When Sn on the C site in β-SiC (neutral, 1e20 defects/cm³) is calculated with PBEsol (partly with r²SCAN force constants) + T-matrix and Boltzmann transport (remark: the same calculation in r2SCAN missed its lab check; may not be converged in the phonon mesh), the reduction of the lattice thermal conductivity at 300 K is 66 % and the added thermal resistivity at 300 K is 4.0 m K/kW.